DFT results

Ru₂SnSeS₂ [Pc, #7], (010) surface plane, 12.0 Å thick film
functional: DFT-PBEsol
E_surf: 1.14 J m-2

rock-salt cadmium(II) oxide, (110) surface plane, 15.2 Å thick film
functional: DFT-PBE
E_surf: 1.15 J m-2
experiment: CdO (Fm-3m): mean surface energy = 0.5 J/m² (rough surface enthalpy from heat of dissolution of powder, heat of solution calorimetry)

B2 CoFe, (110) surface plane, 4.0 Å thick film
functional: MACE-MPA-0 (machine-learned potential)
E_surf: 2.27 J m-2

ordered SrZr₀.₅Ti₀.₅O₃ [I4/m, #87], (100) surface plane, 11.4 Å thick film
functional: MACE-MPA-0+D3(BJ) (machine-learned potential)
E_surf: 1.26 J m-2